crystal	space group	case	theory	remark	result	experiment
SrGaSn	P6_3/mmc, #194	-	PBEsol	-	E_f -0.59 eV per atom	-
Sr2SnNbO6	Pmm2, #25	-	PBEsol	-	E_f -2.61 eV per atom	-
Ge7Si	P3m1	-	PET-OMAD-S (machine-learned potential)	without LO-TO splitting	highest Γ-point phonon frequency 381 cm⁻¹	-
TiSi	Cmmm	+2% uniaxial strain along [100]	PBE	-	theoretical bandgap 0.00 eV	unstrained TiSi (Pnma): band gap 0 eV (metallic, no gap)